We ran r2SCAN+rVV10 on a neutral missing vanadium atom (Va_V) in N2 V3 (R-3c, #167) (in the vanadium-rich limit, using a cell of 40 atoms) and found that its formation energy is 2.3 eV. We ran PBEsol on a zinc atom occupying a platinum lattice site (Zn_Pt) (next to 12 Cu) in Ag1 Cu8 Pt3 (Pmmm, #47) (sublattice concentration 1/12) and found that its substitution energy is 0.0 eV.